First-principles data

r²SCAN predicts that the 197Au Mössbauer effect in LiHfAu (space group P4/nmm) has a quadrupole splitting (Au) of -1.57 mm/s, a field gradient Vzz (Au) of -14.8 ×10²¹ V/m² and a field gradient's asymmetry (Au) of 0.00.

r²SCAN predicts that the 197Au Mössbauer spectrum of SrAuIn4 (space group Pmma) has a quadrupole splitting (Au) of 1.96 mm/s, a field gradient Vzz (Au) of 17.5 ×10²¹ V/m² and a field gradient's asymmetry (Au) of 0.59.

r²SCAN predicts that the 197Au Mössbauer spectrum of CaAuZn2 (space group Cmcm) has a quadrupole splitting (Au) of -1.58 mm/s, a field gradient Vzz (Au) of -14.6 ×10²¹ V/m² and a field gradient's asymmetry (Au) of 0.34.

r²SCAN gives the 193Ir Mössbauer effect in Li₄SnIrO₆ (space group C2) a quadrupole splitting (Ir) of -4.83 mm/s, a field gradient Vzz (Ir) of -31.3 ×10²¹ V/m² and a field gradient's asymmetry (Ir) of 0.07.

r2SCAN+rVV10 gives the 193Ir Mössbauer effect in PtIrSe₄ (space group P2/m) a quadrupole splitting (Ir) of 1.75 mm/s, a field gradient Vzz (Ir) of 11.4 ×10²¹ V/m² and a field gradient's asymmetry (Ir) of 0.02.

r²SCAN predicts that the 193Ir Mössbauer effect in LaIrPtAl₂ (space group P4/nmm) has a quadrupole splitting (Ir) of 4.28 mm/s, a field gradient Vzz (Ir) of 27.7 ×10²¹ V/m² and a field gradient's asymmetry (Ir) of 0.00.

r²SCAN predicts that the 197Au Mössbauer effect in ScAuSi (space group P6̄2m) has a quadrupole splitting (Au) of -1.17 mm/s, a field gradient Vzz (Au) of -9.85 ×10²¹ V/m² and a field gradient's asymmetry (Au) of 0.89.

r²SCAN predicts that the 197Au Mössbauer effect in AuInSn (space group P4₂/mmc) has a quadrupole splitting (Au) of 0.14 mm/s, a field gradient Vzz (Au) of 1.34 ×10²¹ V/m² and a field gradient's asymmetry (Au) of 0.01.

r²SCAN gives the 193Ir Mössbauer effect in LiIrPt₂ (space group Cmmm) a quadrupole splitting (Ir) of 0.86 mm/s, a field gradient Vzz (Ir) of 5.43 ×10²¹ V/m² and a field gradient's asymmetry (Ir) of 0.44.

r²SCAN gives the 197Au Mössbauer effect in TmAu₂ (space group I4/mmm) a quadrupole splitting (Au) of -1.40 mm/s, a field gradient Vzz (Au) of -13.2 ×10²¹ V/m² and a field gradient's asymmetry (Au) of 0.00.

r²SCAN gives the 193Ir Mössbauer effect in LaYIr₄Si₄ (space group P4/mmm) a quadrupole splitting (Ir) of -0.81 mm/s, a field gradient Vzz (Ir) of -5.27 ×10²¹ V/m² and a field gradient's asymmetry (Ir) of 0.05.

r²SCAN gives the 193Ir Mössbauer effect in Sc₂IrGa (space group P4/mmm) a quadrupole splitting (Ir) of -0.80 mm/s, a field gradient Vzz (Ir) of -5.18 ×10²¹ V/m² and a field gradient's asymmetry (Ir) of 0.00.

r²SCAN gives the 193Ir Mössbauer spectrum of CuIrS4 (space group P21/c) a quadrupole splitting (Ir) of -0.95 mm/s, a field gradient Vzz (Ir) of -5.53 ×10²¹ V/m² and a field gradient's asymmetry (Ir) of 0.85.

r2SCAN+rVV10 gives the 193Ir Mössbauer effect in Ta₂IrS₆ (space group C2/m) a quadrupole splitting (Ir) of 1.79 mm/s, a field gradient Vzz (Ir) of 11.6 ×10²¹ V/m² and a field gradient's asymmetry (Ir) of 0.05.

r2SCAN+rVV10 gives the 197Au Mössbauer effect in HgAu₂Se₂ (space group C2/m) a quadrupole splitting (Au) of -5.17 mm/s, a field gradient Vzz (Au) of -48.6 ×10²¹ V/m² and a field gradient's asymmetry (Au) of 0.11.

r²SCAN gives the 193Ir Mössbauer effect in Ir₂AgGa₂ (space group P4/mbm) a quadrupole splitting (Ir) of -2.99 mm/s, a field gradient Vzz (Ir) of -17.9 ×10²¹ V/m² and a field gradient's asymmetry (Ir) of 0.72.

r²SCAN predicts that the 197Au Mössbauer effect in SrMgAu₂Zn₂ (space group P3̄m1) has a quadrupole splitting (Au) of 2.09 mm/s, a field gradient Vzz (Au) of 19.7 ×10²¹ V/m² and a field gradient's asymmetry (Au) of 0.00.

r²SCAN gives the 197Au Mössbauer effect in Pt₂AuGe₄ (space group C2/m) a quadrupole splitting (Au) of -2.69 mm/s, a field gradient Vzz (Au) of -23.0 ×10²¹ V/m² and a field gradient's asymmetry (Au) of 0.80.

r²SCAN gives the 197Au Mössbauer effect in Ca₂AuP (space group P2₁/m) a quadrupole splitting (Au) of 3.49 mm/s, a field gradient Vzz (Au) of 31.9 ×10²¹ V/m² and a field gradient's asymmetry (Au) of 0.44.

r²SCAN gives the 197Au Mössbauer spectrum of Sr2Au6Al3 (space group R-3c) a quadrupole splitting (Au) of 2.51 mm/s, a field gradient Vzz (Au) of 22.1 ×10²¹ V/m² and a field gradient's asymmetry (Au) of 0.65.

r²SCAN predicts that the 193Ir Mössbauer effect in Zr₂CoIr (space group Amm2) has a quadrupole splitting (Ir) of -3.79 mm/s, a field gradient Vzz (Ir) of -23.7 ×10²¹ V/m² and a field gradient's asymmetry (Ir) of 0.45.

r²SCAN gives the 193Ir Mössbauer effect in CaTi₂Ir₂ (space group I4/mmm) a quadrupole splitting (Ir) of -4.91 mm/s, a field gradient Vzz (Ir) of -31.9 ×10²¹ V/m² and a field gradient's asymmetry (Ir) of 0.00.

r²SCAN gives the 193Ir Mössbauer effect in FeSnIrO₆ (space group P3̄1c) a quadrupole splitting (Ir) of 1.46 mm/s, a field gradient Vzz (Ir) of 9.49 ×10²¹ V/m² and a field gradient's asymmetry (Ir) of 0.00.

r²SCAN gives the 197Au Mössbauer effect in Y₂Au₆Ga (space group P3̄m1) a quadrupole splitting (Au) of -0.79 mm/s, a field gradient Vzz (Au) of -7.31 ×10²¹ V/m² and a field gradient's asymmetry (Au) of 0.35.

r²SCAN predicts that the 197Au Mössbauer effect in BaAu₂ZnSn (space group I4̄m2) has a quadrupole splitting (Au) of 2.13 mm/s, a field gradient Vzz (Au) of 20.0 ×10²¹ V/m² and a field gradient's asymmetry (Au) of 0.14.

r²SCAN gives the 193Ir Mössbauer effect in Sc₂ZrIr (space group Cmcm) a quadrupole splitting (Ir) of 4.88 mm/s, a field gradient Vzz (Ir) of 31.6 ×10²¹ V/m² and a field gradient's asymmetry (Ir) of 0.06.

r²SCAN predicts that the 197Au Mössbauer effect in silver tetrafluoroaurate (AgAuF₄) (space group Fddd) has a quadrupole splitting (Au) of -3.02 mm/s, a field gradient Vzz (Au) of -28.1 ×10²¹ V/m² and a field gradient's asymmetry (Au) of 0.27.

r²SCAN gives the 193Ir Mössbauer effect in CaFeIrP₂ (space group I4̄m2) a quadrupole splitting (Ir) of 1.16 mm/s, a field gradient Vzz (Ir) of 7.54 ×10²¹ V/m² and a field gradient's asymmetry (Ir) of 0.01.

r²SCAN predicts that the 197Au Mössbauer effect in NiPd₆Au₂ (space group Fmmm) has a quadrupole splitting (Au) of -0.46 mm/s, a field gradient Vzz (Au) of -4.36 ×10²¹ V/m² and a field gradient's asymmetry (Au) of 0.10.

r²SCAN gives the 197Au Mössbauer effect in BaCaAuSi₃ (space group Fmmm) a quadrupole splitting (Au) of 4.34 mm/s, a field gradient Vzz (Au) of 40.9 ×10²¹ V/m² and a field gradient's asymmetry (Au) of 0.08.

r²SCAN predicts that the 193Ir Mössbauer effect in Cr₃Rh₄Ir (space group I4/mmm) has a quadrupole splitting (Ir) of -1.03 mm/s, a field gradient Vzz (Ir) of -6.66 ×10²¹ V/m² and a field gradient's asymmetry (Ir) of 0.00.

r2SCAN+rVV10 gives the 197Au Mössbauer effect in Ba₂AuBi₂ (space group C2/m) a quadrupole splitting (Au) of 3.68 mm/s, a field gradient Vzz (Au) of 33.8 ×10²¹ V/m² and a field gradient's asymmetry (Au) of 0.40.